Ba$_{3}$ZnAl$_{4}$ in Pmmn, (1 2 0) facet by DFT (r2SCAN) => surface formation energy 0.6 J/m^2
W$_{3}$Si$_{4}$ in I4/mmm by r2SCAN+rVV10 => calculated density 11.52 g/cc, ΔE vs. competing phases -3 meV per atom, cohesive energy 6.64 eV atom⁻¹, DOS(E$_{F}$) 0.15 per eV per atom
calcium metagermanate (CaGeO$_{3}$) in P2$_{1}$/c by DFT (r2SCAN) => hole polaron level above the VBM 3.00 eV, energy gain upon hole self-trapping 1.167 eV
Sr$_{3}$Sn$_{2}$O$_{7}$ in Cmcm, (1 0 0) facet by DFT (r2SCAN) (remark: with the H2O split) => energy change upon H$_{2}$O adsorption on a metal or metalloid ion -1.54 eV, CO adsorption energy minus H$_{2}$O adsorption energy on a metal/metalloid cation 1.26 eV
ditungsten boride (W$_{2}$B) in I4/mcm by DFT (PBEsol) => net magnetic moment μ 0.0 Bohr magnetons per atom
HfZrRu$_{2}$ in Fm$\bar{3}$m by DFT (r2SCAN) => elastic shear modulus 101 GPa, Young's modulus (Y) 259 GPa
Pd$_{5}$Au$_{7}$ in C2/m by DFT (r2SCAN) => volume per atom 16 A^3/atom
DyAg16Ga8Al7Te32 in I-4 by r2SCAN+rVV10 => ΔE$_{f}$ -0.4 eV atom⁻¹
Hg$_{8}$Bi in P$\bar{1}$ by DFT-LDA => bulk elastic modulus 50 GPa
CuAl3As2Se2 in P-4m2, (001) surface by DFT (r2SCAN) (remark: may be polar) => surface formation energy 1.1 J/m^2
SnGe$_{3}$O$_{8}$ in Immm, (0 1 0) facet by DFT (r2SCAN) => surface formation energy 1.1 J/m^2
In$_{4}$SiO$_{8}$ in C2/m by a fit to the RPA's screening (on r2SCAN's bands) => screening parameter 1.37 Å⁻¹
chalcopyrite ZnSiP2 in I-42d by evGW0 => calculated bandgap 2.2 eV [lab value: band gap 2.07 eV (chalcopyrite, pseudodirect)]
FeIr in Pm$\bar{3}$m by DFT (r2SCAN) => bulk elastic modulus 256 GPa
MgHgO$_{2}$ in R$\bar{3}$m by r2SCAN+rVV10 => calculated density 9.14 g/cc, ΔE vs. competing phases 159 meV per atom, cohesive energy 3.64 eV atom⁻¹
fcc iridium, (3 3 1) facet by r2SCAN+rVV10 => surface formation energy 3.5 J/m^2
HoAgS$_{2}$ in P3m1 by hybrid DFT (HSE06) (remark: 4f levels left out) => calculated bandgap 3.1 eV
ZrTi$_{2}$S in Cmcm by DFT (r2SCAN) => calculated density 5.56 g/cc, ΔE vs. competing phases -44 meV per atom, cohesive energy 5.48 eV atom⁻¹, DOS(E$_{F}$) 0.62 per eV per atom
Co$_{5}$B$_{2}$P in I4/mcm by r2SCAN+rVV10 => calculated bandgap 0.0 eV
La4As2I3 in P-3m1 by r2SCAN+rVV10 => elongation of the Wulff shape 1, flatness of the equilibrium crystal shape 5.462, percentage area of the main crystallographic form in the equilibrium habit 73 %, average surface energy of the equilibrium crystal shape 0.25 J/m^2, formation energy of a 5-nanometer particle -1.624 eV atom⁻¹, particle sphericity from the Wulff construction 0.57
Sr$_{16}$Rh$_{8}$Ta$_{7}$NbO$_{48}$ in I4/m by r2SCANh => net magnetic moment μ 0.0 Bohr magnetons per atom
Fe$_{3}$SnGe$_{2}$ in P6/mmm by DFT (r2SCAN) => minimum anti-site pair energy 0.22 eV
Ba$_{2}$PtO$_{3}$ in Immm by DFT (r2SCAN) => bulk elastic modulus 101 GPa
TiTaN in P4/nmm, (0 0 1) facet by DFT (r2SCAN) (remark: on (001), O next to Ti, H to N and Ti) => E$_{a}$(H$_{2}$O* dissociation, r2SCAN) 0.46 eV, r²SCAN transition state energy for dissociative chemisorption of H$_{2}$O -0.073 eV
RbZnScS3 in Cmcm by r2SCAN+rVV10 => calculated density 3.49 g/cc, ΔE vs. competing phases -7 meV per atom, cohesive energy 4.34 eV atom⁻¹
AgPN$_{2}$ in I$\bar{4}$2d by r2SCAN+rVV10 => ΔE$_{f}$ -0.2 eV atom⁻¹
D022 TaPd3 in I4/mmm by DFT-LDA => bulk elastic modulus 259 GPa
cuprite copper(I) oxide, carbon on the oxygen site (C$_\text{O}$) by r2SCAN, against HSE06's band edges => donor ionisation energy (E$_{C}$ − E$_{D}$) 1.46 eV, acceptor ionization energy ΔE$_{A}$ from the valence band edge 1.29 eV, trap depth of the deepest defect level, relative to the nearest band edge 0.74 eV
BiOS in I4/mmm, (101) surface by HSE06, as a correction to r2SCAN+rVV10 (remark: about 1.1 eV more on a face of like energy) => ionisation energy calculated with HSE06 4.47 eV, hybrid-functional (HSE06) electron affinity at the most stable facet 3.36 eV
cubic PbSc$_3$N in Pm$\bar{3}$m, (100) face by r2SCAN+rVV10 => surface formation energy 1.3 J/m^2
PbTe2 in I4/mcm, (213) surface by DFT (PBEsol) => surface formation energy 0.3 J/m^2
ScZrMnNi$_{3}$ in R3m by DFT (r2SCAN) => minimum anti-site pair energy -0.04 eV